bare molybdenum(110) versus amorphous Ta2O5, OH coverage 4.7 nm⁻², initial uptake of MoCl5 after the inhibitor ethanol (100 Pa; a layer with a one-molecule gap in each cell wherever it stays), gas-phase precursor at a pressure of 10 Pa by transition-state theory on rev-vdW-DF2//r²SCAN+rVV10 (no better than guessing on published processes) (remark: this method missed its lab check on sticking probabilities; first steps on ideal surfaces, not a film's selectivity; one patch of a glass that a learned potential made; the limits are for a further step that takes 1 s or no time; the slab has a lower form; this approach missed its lab check on selectivity; uptake on Mo(110) is rough; uptake on Ta2O5 is rough) => lower bound on the orders of magnitude by which uptake is faster on Mo(110) than on Ta2O5 at 250 °C 3.4, lower bound on the orders of magnitude by which uptake is faster on Mo(110) than on Ta2O5 at 400 °C 3.7, upper limit of log10(R_Mo(110)/R_Ta2O5) for uptake at 250 °C 5.3, upper limit of log10(R_Mo(110)/R_Ta2O5) for uptake at 400 °C 5.0